DFT results

compound	symmetry	system	method	remark	result
amorphous SiO2 with 4.1 OH per nm²	-	bis(ethylcyclopentadienyl)ruthenium adsorbed on a full inhibitor layer of methanesulfonic acid (bound by MeSO3H + OH* → CH3SO3* + H2O; 3.4 per nm²), 1.45 nm² cell	r2SCAN+rVV10	one patch of a glass that a learned potential made; the slab has a lower form	shortest distance from the molecule's Ru to an inhibitor's H 3.11 Å; vertical distance of the precursor's Ru above the undisturbed layer's highest heavy atom 1.3 Å; adsorbate net charge from Bader analysis 0.03 e
CdTe (cadmium telluride)	#216	intrinsic Frank partial, (111) stacking fault bounded by 1/3⟨111⟩ partials running along ⟨110⟩, minimum-energy core found, arrayed dipoles with a core-to-core spacing of 22 Å	HSE06 on r2SCAN geometries	not checked against measurements; a split core, whose energy depends on the cell	average line energy of the Cd- and Te-terminated dislocation cores, sum of core, elastic strain and fault terms 0.568 eV/Å
otherwise Cl-terminated Si(001)-2×1	-	band of the Se-H stretch of SeH bonded to Si (one mode per cell) at the reacting site after the step H2Se(g) → SeH* + H* (at the two atoms of one dimer (bare Si and bare Si)), cell covering 2.4 square nanometres	rev-vdW-DF2	the product may have lower forms	ν̃_harm 2268 cm⁻¹
the reaction 6 Al(N(CH3)2)3(g) + 1/2 [ScCl3]2(g) → Al3Sc(s) + 3 AlCl(g) + 18 CH3NCH2(g) + 9 H2(g)	-	-	ωB97M(2) with measured sublimation enthalpies and rev-vdW-DF2's formation energy of the solid	the same calculation in ωB97M-V missed its lab check	enthalpy change of the reaction at 298 K 29.68 eV
C54 titanium disilicide	#70	W$_{Ti}$ center	RPBE	not checked against measurements	lowest principal elastic dipole moment (positive sign: defect expands the lattice) -3.4 eV; middle principal value of the elastic dipole tensor P$_{ij}$ (positive = expands the crystal) -2.6 eV; largest principal value of the elastic dipole tensor (positive for lattice expansion) -2.3 eV
Cu (copper)	#225	Ti_Cu–S_Cu defect pair, supercell with 108 lattice sites	DFT (r2SCAN)	this method missed its lab check on indium's pairs in Cu and Ag	E$_{bind}$ for the most energetically favourable geometry found (positive if bound) 0.359 eV
gas-phase dissociation MoCp(OH)⁺ → MoCp + OH⁺	-	-	ωB97M-V//ωB97X-D3(BJ)	not checked against measurements	0 K dissociation energy 12.13 eV
hydroxylated ($\bar{1}$11) face of monoclinic-phase HfO$_2$ with singly coordinated OH at 2.3 nm⁻² and bridging OH at 2.3 nm⁻²	-	band of the bend of OH bonded to two Hf (the highest in wavenumber of 5 such; one mode per cell) at the reacting site after the step O-HfCl3* + H2O → O-HfCl2(OH)* + HCl (earlier: HfCl4 binds at O-H and loses Cl as HCl), cell covering 1.3 square nanometres	rev-vdW-DF2	not checked against measurements; the product may have lower forms	absolute IR intensity A per cell (E-field perpendicular to the surface) 53 km/mol